Calculated properties

| formula | space group | case | functional | remark | ²⁷Al isotropic hyperfine coupling constant [MHz] | b(²⁷Al) = (A_∥ − A_iso)/2 [MHz] |
|---|---|---|---|---|---|---|
| theta-alumina | C2/m, monoclinic | pair made of Ga replacing Al and Mg replacing Al, charge +1, spin 1, on the Al site with 4 O at a mean 1.77 Å and the Al site with 6 O at a mean 1.93 Å, about C1 symmetry, nucleus: Al with 4 O at 1.73 to 1.83 Å, 1.83 Å from the atom with the most spin | DFT-HSE06 | the isotropic part lacks core polarization | -11.3 | 0.62 |